DFT results

## Pt2Si2S3O3 [Cm]
MACE-MPA-0 (machine-learned potential) results
remark: doubtful: it includes the strain energy of another functional's geometry
energy of mixing from PtSiS3 and PtSiO3 in the C2/m structure: 64.66 meV/atom